Calculated properties

| crystal | symmetry | theory | cell volume per atom [Å^3/atom] |
|---|---|---|---|
| Al₃InNPAs₂ | Pmm2 | r²SCAN | 20 |